DFT results

Formula & Space group & Functional & ΔEf [eV/atom] \\
\hline
YAgGe2S4 & P2/m, #10 & DFT-r2SCAN & -0.8 \\
LaRh2Zn3 & P6/mmm, #191 & DFT-PBEsol & -0.5 \\